Simulation summary

## O interstitial at the (2 -3 5)/(-1 0 -1) asymmetric GB (104°) of NiSi (MnP structure), number 49 of 156 candidate sites, most stable first, ranked by a machine-learned force field, solute areal density 0.79 nm⁻²
DFT (PBEsol) results
remark: not checked against measurements; may depend on the cell's size
segregation energy relative to the most stable site in bulk NiSi (negative if bound): -0.71 eV